Calculated properties

PET-OMat-S (machine-learned potential) predicts that NaRhSe2 (R3m) has a lowest zone-center optical phonon frequency (negative if imaginary) of 103.7 cm^-1, an average lattice thermal conductivity at 300 K of 4.257 W/(m·K), a κL (⊥ c, 300 K) of 5.640 W/(m·K), a c-axis lattice thermal conductivity at 300 K of 1.491 W/(m·K) and an isotropic average of the lattice thermal conductivity tensor at 300 K in the absence of isotopic disorder of 4.301 W/(m·K).